Ga dangling bond back-bonded to three N atoms near the interface of SiO₂ on the polar faces of GaN, 0.7 Å into the GaN from interface 1, the Ga face, (0001), of GaN against SiO2, total charge 0, reaction: Ga• + H2S → Ga-SH + H
functional: r2SCAN
remark: one path at one site in one model; a route with other bond changes is lower; the released atom ends up bonded, not free; more than one step, with one saddle converged; not checked against measurements
apparent activation energy relative to the separated neutral dangling bond and gas-phase H₂S: 1.56 eV